Simulation summary

1. Ba6Se3TeS2 [C2/m]: HSE calculated minimum vertical band gap 2.705 eV
2. HfTi2Rh3Ni2B [Amm2]: r²SCAN mean atomic volume 13.2 Å³ per atom